Simulation summary

- GaAs(111)B-2×2 free of foreign adsorbates, reaction H2O(g) → OH* + H* (dissociative adsorption) at two atoms of one trimer (bare As and bare As), slab model with a 1.66 nm² lateral cell: HSE06-D3(BJ)//r2SCAN+rVV10 (remark: not checked against measurements; other bonds change too) reaction energy relative to the separated reactants 1.95 eV
- Hf adatom on free-standing O-doped 1H-MoSe2 monolayer (one upper-face Se replaced by O): HSE06+rVV10 on r2SCAN+rVV10 geometries (remark: not checked against measurements; the highest hop lies on one face, not in the crossing; leaving the opening costs more; at its deepest site the atom has taken the place of one Mo, which it pushed off; a lower state that displaces an atom of the sheet isn't counted) activation energy for penetration of the sheet from its lowest-energy site 1.96 eV
- reaction Ir(Me-amd)(CO)2* → Ir(CH3NC(CH3)NCH2)(CO)2* + H* on Ir(111) precovered with 1.9 Me-amd per nm², 1.61 nm² cell, Me-amd: N,N'-dimethylacetamidinate: optB88-vdW//rev-vdW-DF2 (remark: the same calculation in rev-vdW-DF2 missed its lab check on clean surfaces' barriers) activation barrier relative to the adsorbed reactant 0.53 eV, TS energy vs. gas-phase reactant -2.58 eV, ETS(covered) − ETS(clean), both relative to the gas phase 0.26 eV
- cubic ScAl in Pm-3m, No. 221, Cd diffusion by exchange with a vacancy, occupying the Al lattice site, associated with a missing Al atom: DFT-r2SCAN Bader charge on Cd in the most stable configuration -1.17 e, Cd magnetic moment in the lowest-energy configuration 0 μ_B, relaxation volume Ω_rel of the lowest-energy state 2.8 Å^3, shortest Cd-Sc distance in the lowest-energy state 2.93 Å, shortest Cd-Al distance in the lowest-energy state 3.32 Å